{"compound": "Al2Ni", "space_group": "P-3m1, #164", "system": "neutral Al vacancy (V_Al), 27-atom host supercell, Ni-rich regime", "method": "LDA", "remark": "doubtful: it includes the strain energy of another functional's geometry", "formation energy [eV]": 1.5}
{"compound": "ordered CuHg0.5Zn0.5 (110)", "space_group": "Pmmm, #47", "system": "4.3 Å thick film", "method": "PBE", "remark": "doubtful: it includes the strain energy of another functional's geometry", "surface energy [J/m2]": 0.6}
{"compound": "Zn4Ge2SnSiN8", "space_group": "P1, #1", "method": "PBE", "electron effective mass [m_e]": 0.18}
{"compound": "MgSn5O6", "space_group": "Pmm2, #25", "system": "nanosheet, 1-layer slab", "method": "rVV10", "remark": "doubtful: it relaxed to a cell whose proportions differ from the given one's by over 8%", "formation energy [eV/atom]": -1.5}
{"compound": "MgZn5O6", "space_group": "R3, #146", "system": "neutral Zn vacancy (V_Zn) (site 1 of 3), supercell of 24 atoms", "method": "PBEsol", "remark": "doubtful: the moment doesn't fit the electron count, so bands are partly filled on this k-mesh", "net spin moment of the cell [μB]": 1.722, "largest spin moment on one atom [μB]": 0.287}
{"compound": "ordered Sn1.5Si3.5C", "space_group": "Cm, #8", "method": "PBEsol+D3(BJ)", "remark": "doubtful: it includes the strain energy of another functional's geometry", "formation energy [eV/atom]": 0.3}
{"compound": "ordered Ga0.5Al0.5N (11-20)", "space_group": "P3m1, #156", "system": "7.9 Å thick film", "method": "RPBE", "remark": "doubtful: it includes the strain energy of another functional's geometry", "surface energy [J/m2]": 1.8}
{"compound": "ordered Mg0.5Zn0.5Cl2", "space_group": "C2/m, #12", "system": "nanosheet, 1-layer slab", "method": "SevenNet-0+D3(BJ) (machine-learned potential)", "formation energy [eV/atom]": -1.6}